[r2SCAN meta-GGA] Sr6ScAl(BO3)6 (R-3), at 300 K: lattice thermal conductivity (a) = 2.6 W/(m K), lattice thermal conductivity (b) = 2.6 W/(m K), lattice thermal conductivity (c) = 3.5 W/(m K)